Calculated properties

compound & symmetry & system & theory & remark & result \\
\hline
4H-SiC(0001) with a single hydrogen atom chemisorbed on each first-layer Si atom & - & etch step (*C)Si(OH)3 + H2O(g) → *CH + Si(OH)4(g) (H2O breaking the last Si-C back bond; once the site has reacted with 2 H2O), 0.98 nm² cell & r2SCAN+rVV10 & on the hexagonally stacked one of this polytype's two terraces & Si-O distance at the transition state (a bond that the reaction forms) 2.01 Å; C-H distance at the transition state (a bond that the reaction forms) 3.07 Å; O-H distance at the transition state (a bond that the reaction breaks) 0.98 Å; Si-C distance at the transition state (a bond that the reaction breaks) 2.59 Å \\
cubic Rh & Fm-3m & freestanding (110) thin film (t = 1.21 nm), 9 atomic layers, with 9.8 N atoms/nm² adsorbed in an ordered layer on the top face, 300 K, current along [001] & RPBE on rescaled r2SCAN geometries & not checked against measurements; functionals differ widely on its moments & ballistic conductance per width 17.4 G₀/nm; ballistic conductance per cross-sectional area 1.10 ×10¹⁵ S/m²; ratio to the bulk's ballistic conductance per area 0.472; ratio to the bulk's conductivity (at the same constant relaxation time) 0.203; ratio to the clean film's ballistic conductance (along the same crystal direction) 0.692 \\